DFT results

Formula; Symmetry; System; Theory; Remark; Result
ordered AgIn0.5Ga0.5TeSe; C2, no. 5; tellurium-site vacancy (V_{Te}); DFT-HSE06; further charges may be stable; "transition level above valence band (+2/0) 0.47 eV; transition level below conduction band (+2/0) 0.68 eV"
iodyl disulfate; P21/c, no. 14; lithium interstitial defect (Li_{i}); DFT-HSE06; further charges may be stable; "transition level above valence band (+1/0) 3.41 eV; transition level below conduction band (+1/0) 0.93 eV"
CaP4O11; Cmce; N on O's site, site 16g at 0.1 0.01 0.27; DFT-HSE06; -; "transition level above valence band (0/-1) 2.37 eV; transition level below conduction band (0/-1) 5.03 eV"
AlSbTeZn; R3m, no. 160; aluminum-site vacancy (V_{Al}); DFT-HSE06; further charges may be stable; "transition level above valence band (+1/-1) 0.59 eV; transition level below conduction band (+1/-1) 1.46 eV; transition level above valence band (-1/-2) 0.70 eV; transition level below conduction band (-1/-2) 1.35 eV; transition level above valence band (-2/-3) 1.28 eV; transition level below conduction band (-2/-3) 0.77 eV"
Se2TeY2; Immm, no. 71; hydrogen interstitial defect (H_{i}); DD-RSH-CAM; -; "transition level above valence band (+1/-1) 1.60 eV; transition level below conduction band (+1/-1) 0.82 eV"
BiSb7Te12; C2/m, no. 12; antimony-site vacancy (V_{Sb}), Wyckoff 8j, x = 0.15, y = 0.38, z = 0.19; DFT-HSE06; -; "transition level above valence band (0/-1) 0.00 eV; transition level below conduction band (0/-1) 0.48 eV; transition level above valence band (-1/-2) 0.00 eV; transition level below conduction band (-1/-2) 0.48 eV; transition level above valence band (-2/-3) 0.00 eV; transition level below conduction band (-2/-3) 0.48 eV"
SSe2; C2, no. 5; oxygen replacing sulfur (O_{S}); DFT-HSE06; -; "transition level above valence band (0/-1) 1.84 eV; transition level below conduction band (0/-1) 0.21 eV; transition level above valence band (-1/-2) 1.90 eV; transition level below conduction band (-1/-2) 0.15 eV"
rock-salt barium sulfide; -; lithium interstitial defect (Li_{i}); DFT-HSE06; -; "transition level above valence band (+1/0) 3.08 eV; transition level below conduction band (+1/0) 0.04 eV"